HSE06 run on near-interface N_O defect in a-Al2O3/In2O3(001) (bixbyite), 0.1 Å away from interface 1, within the bixbyite In2O3 (remark: one site in one model; includes a wider rearrangement of the stack; this method missed its lab check) finished: (+3/+2) charge-transition level measured from the valence-band top of bixbyite In2O3 = 1.45 eV, (+3/0) charge-transition level measured from the valence-band top of bixbyite In2O3 = 1.52 eV, (+2/0) charge-transition level measured from the valence-band top of bixbyite In2O3 = 1.55 eV